Compound	Case	Method	Remark	Result
a Ga dangling bond (backed by two As and one O) near the interface of Al2O3 on Ga-terminated GaAs(001)	0.8 Å into the GaAs from interface 1, the upper cation-terminated (001) face of GaAs against Al2O3, total charge 0, reaction: among the atoms of Ga-H + H′2, a step that breaks Al-H and H-H and forms Ga-H and H-H	DFT (r2SCAN)	one path at one site in one model; the start was held apart, and is no minimum; not checked against measurements	initial-state energy relative to the isolated neutral passivated site and gas-phase H₂ 1.67 eV
a Ge dangling bond (backed by two Si and one Ge) near the interface of SiO2 on relaxed Si0.25Ge0.75(001)	0.9 Å into the Si0.25Ge0.75 from interface 1, total charge 0, reaction: Ge-H + H′2 → Ge-H′ + HH′	HISS	one path at one site in one model; the same calculation in HSE06 missed its lab check	initial-state energy relative to the isolated neutral passivated site and gas-phase H₂ 0.03 eV; transition state (TS) energy with the non-interacting neutral passivated defect and H₂ gas molecule as the reference 3.26 eV
near-interface Si dangling bond with three Si back-bonds at HfSiO₄/Si(001)	0.6 Å into the Si from interface 1, the upper (001) face of Si against HfSiO4, total charge 0, reaction: Si-H + H′2 → Si-H′ + HH′	r2SCAN+rVV10	one path at one site in one model; the same calculation in HSE06 missed its lab check	initial-state energy relative to the isolated neutral passivated site and gas-phase H₂ 0.02 eV; transition state (TS) energy with the non-interacting neutral passivated defect and H₂ gas molecule as the reference 1.57 eV; energy of the reaction end point, taking the isolated charge-neutral passivated site plus H₂(g) as zero 0.02 eV
an N dangling bond (backed by two Si) near the interface of Si3N4 on the polar faces of GaN	2.7 Å into the amorphous Si3N4 from interface 1, the Ga face, (0001), of GaN against Si3N4, total charge 0, reaction: N-H + H′2 → N-H′ + HH′	RPBE	one path at one site in one model; only one step of a longer route, starting from an intermediate; not checked against measurements	initial-state energy relative to the isolated neutral passivated site and gas-phase H₂ 1.17 eV